1. an isolated pair of neutral Pb and Bi atoms, lowest electronic state found, head-on collision, by centre-of-mass energy: scalar-relativistic Hartree-Fock (remark: not checked against measurements) distance of closest approach at 300 eV 1.099 Å, distance of closest approach at 1000 eV 0.832 Å, distance of closest approach at 3000 eV 0.618 Å
2. InP (F-43m), in compression along [100], other stresses relaxed: r2SCAN d(In–P) of the most stretched bond at compressive strain ε$_c$ = 0% 2.558 Å, d(In–P) of the most stretched bond at compressive strain ε$_c$ = 0.8% 2.555 Å, d(In–P) of the most stretched bond at compressive strain ε$_c$ = 2% 2.553 Å, d(In–P) of the most stretched bond at compressive strain ε$_c$ = 4% 2.549 Å, d(In–P) of the most stretched bond at compressive strain ε$_c$ = 6% 2.547 Å, d(In–P) of the most stretched bond at compressive strain ε$_c$ = 8% 2.545 Å